Within r²SCAN on HSE06 geometries, Al on Zr's site next to N on O's site in monoclinic ZrO2 [P21/c] (charge -1, spin 1/2, on the O site with 3 Zr at a mean 2.09 Å, about C1 symmetry, nucleus: Zr with 6 O at 2.04 to 2.29 Å and 1 N at 2.20 Å, 2.2 Å from the atom with the most spin) (remark: this charge is never the stable one; the isotropic part is numerically unsure by about 3 MHz; the isotropic part lacks core polarization; in a test radical the isotropic part was over 25% off the all-electron value) is found to have an isotropic ⁹¹Zr hyperfine coupling a of 17.4 MHz.